MgInGaTe4 in I-4, neutral Ga-on-In antisite, 35-atom cell / HSE06 / mean radial displacement of the defect's first coordination shell (positive outward) -0.155 Å / maximum atomic displacement in the host lattice 0.157 Å